First-principles data

## La-doped HfO2/SiO2 gate stack on Si(001), O atom (bonded to 2 Si at 1.62 to 1.73 Å with an angle of 153°; 1.7 Å from the defect's centre; at the Si/SiO2 interface at the channel's upper face) at a Si dangling bond (backed by two Si and one O) (charge -1; 0.2 Å into the Si from the Si/SiO2 interface at the channel's upper face) in a stack
r2SCAN ΔSCF on HSE06 geometries results
remark: atoms' shifts narrowly missed their lab check; one small model of the interface
core-level O 1s binding-energy shift (relative to the mean line inside the amorphous SiO2 on the channel's upper face without the defect): -2.15 eV

## chlorinated α-Al2O3(0001), with 5.1 terminal Cl and 5.1 bridging OH per nm², surface Al atom (bonded to 6 O; 3.6 Å below the surface's top heavy atom; one of 14 alike)
r2SCAN+rVV10 results
shortest bond length Al-O: 1.78 Å
longest bond length Al-O: 1.98 Å